At the r2SCAN ΔSCF on r2SCAN+rVV10 geometries level, a surface Ga atom (bonded to 3 N, and to O of the adsorbate; 0.1 Å below the adsorbate-free surface's top heavy atom) beside intact adsorbed hexafluoroacetylacetone (enol) on bare GaN(10-10) surface (θ = 1.01 nm⁻²) (remark: its lab check passed, but had no case like this; at best metastable, as a reacted form is lower) shows a core-level Ga 2p3/2 binding-energy shift (relative to the substrate's own line) of 0.45 eV, an initial-state part of the Ga 2p3/2 shift (relative to the substrate's own line) of 0.19 eV and a final-state (screening) part of the Ga 2p3/2 shift (relative to the substrate's own line) of 0.26 eV. At the PBEsol ΔSCF on r2SCAN+rVV10 geometries level, a surface Ga atom (bonded to H and 3 O; 0.1 Å above the adsorbate-free surface's top heavy atom) beside reacted GeH4 (split into GeH3 (on O) and H (on Ga)) on bare β-Ga2O3(010) (coverage 0.73 per nm²) (remark: its lab check passed, but had no case like this; the surface is metastable, as it has a lower form; other products may be lower) shows a core-level Ga 2p3/2 binding-energy shift (relative to the substrate's own line) of 0.00 eV. According to r2SCAN ΔSCF on r2SCAN+rVV10 geometries, a surface Ga atom (bonded to 3 As, and to N of the adsorbate; 0.3 Å below the adsorbate-free surface's top heavy atom; one of 2 alike) beside intact adsorbed Ti(NMe2)4 on bare GaAs(110) surface (θ = 0.74 nm⁻²) (remark: its lab check passed, but had no case like this) has a core-level Ga 2p3/2 binding-energy shift (relative to the substrate's own line) of -0.07 eV, an initial-state part of the Ga 2p3/2 shift (relative to the substrate's own line) of -0.30 eV and a final-state (screening) part of the Ga 2p3/2 shift (relative to the substrate's own line) of 0.23 eV. According to r2SCAN ΔSCF on r2SCAN+rVV10 geometries, a Ga atom (in C4H10GaO3; bonded to O and C, and to 2 O of the surface) of the adsorbed product of the step O-GaEt2* + O3 → O-GaEt(OOOEt)* (earlier: GaEt3 binds at O-H and loses Et as C2H6) on α-cristobalite SiO2(101) with 4.9 single silanols per nm² (coverage 0.61 per nm²) (remark: not checked against measurements; the product may have lower forms) has a core-level Ga 2p3/2 binding-energy shift (relative to Ga bonded to 3 C in gaseous GaEt3) of 0.59 eV, an initial-state part of the Ga 2p3/2 shift (relative to Ga bonded to 3 C in gaseous GaEt3) of 0.80 eV and a final-state (screening) part of the Ga 2p3/2 shift (relative to Ga bonded to 3 C in gaseous GaEt3) of -0.21 eV.